PBEsol predicts that the (101) surface of WRh [P4/mmm] (11.2 Å film) has a surface energy of 2.93 J/m2.
MACE-MPA-0 (machine-learned potential) gives a BaPt2Sb2(110) slab [C2/m, No. 12] (film thickness 14.3 Å) a surface energy of 0.56 J/m2.